Calculated properties

compound & symmetry & case & method & remark & result & expt. \\
\hline
In2O3 & #160 & - & PW91 & - & theoretical band gap 0.61 eV & In2O3 (Ia-3): band gap = 2.6 eV (298 K, indirect) \\
Ni2In-type Mg2Ge & - & - & SevenNet-0 (machine-learned potential) & - & formation energy per atom -0.16 eV per atom & Mg2Ge (Fm-3m): formation enthalpy = -114 kJ/mol \\
In3GaSe4 & P3m1 & - & rev-vdW-DF2 & - & average volume per atom 28.7 Å3/atom & - \\
TiCrN2 & #164 & +1% biaxial strain parallel to (0001) & DFT (PBEsol) & - & magnetic moment per atom 0.56 μB per atom & - \\
Ti2AlN3 & C2/m & - & r2SCAN meta-GGA & - & average nearest-neighbor distance at the 6-coordinate Ti site 2.109 Å & - \\
hexagonal LiIO3 & - & +1% [0001] uniaxial strain & PET-OMat-S+D3(BJ) (machine-learned potential) & - & strain energy 0.203 meV per atom; tension-positive uniaxial stress 0.510 GPa & - \\
MoSeTe & #187 & - & PBE0@PBE & - & theoretical direct band gap 1.816 eV & - \\
In2SeS & #160 & [1-100]–[0001] shear strain: +3.38% & PBE+D3(BJ) & without LO-TO splitting & highest-frequency Γ mode without LO–TO splitting 262 1/cm & - \\
Mo2SSe3 & P3m1 & - & DFT-LDA & - & CBM effective mass 0.53 m_0 & - \\
VTiTaC3 & I4mm & -1.6% biaxial strain in the (001) plane & DFT (PBEsol) & - & average volume per atom 9.7 Å3/atom & - \\
CuSn4 & #68 & - & r2SCAN meta-GGA & - & average volume per atom 24.0 Å3/atom & - \\
β-SiC & - & +1% biaxial strain parallel to (001) & HSE06@PBE & - & theoretical direct band gap 5.706 eV & unstrained SiC (3C, F-43m): smallest direct gap = 6.0 eV (298 K) \\
Mn3Co3AsP2 & #189 & [1-100]–[11-20] shear strain: +6.75% & DFT (PBE) & - & magnetic moment per atom 1.02 μB per atom & - \\
TaNb5As2P4 & #44 & -1% [001] uniaxial strain & SevenNet-0 (machine-learned potential) & - & strain energy 0.717 meV per atom; tension-positive uniaxial stress -1.382 GPa & - \\
MnZnTe2 & #187 & - & DFT-LDA & doubtful: it includes the strain energy of another functional's geometry & formation energy per atom 0.17 eV per atom & - \\
WMoSe4 & #51 & +0.5% biaxial strain parallel to (001) & PBE+D3(BJ) & - & cell parameter a 12.82 Å; unit cell dimension b 3.295 Å; lattice constant c 5.673 Å; mass density 8.253 g cm⁻³; average nearest-neighbor distance 2.529 Å; shortest Mo–neighbor distance in the first coordination shell 2.531 Å & - \\